Simulation summary

| compound | symmetry | case | functional | remark | substitution energy [eV] |
|---|---|---|---|---|---|
| α-Ga2O3 | R-3c | Zn substituting for Ga, 1 in 16 | r²SCAN+D3(BJ) | doubtful: it includes the strain energy of another functional's geometry | 3.24 |
| CaAgTaS4 | Cmcm | Sb substituting for Ca, 1 in 4 | GGA-PBEsol | doubtful | 4.81 |
| Cu3AsS4 | I-42m | Ga substituting for Cu (site 1 of 2), 1 in 12 | vdW-DF2 | doubtful: it includes the strain energy of another functional's geometry | -1.19 |
| Ba2WO3F4 | Cc | Se substituting for O (site 3 of 3), 1 in 12 | r²SCAN+D3(BJ) | - | 5.16 |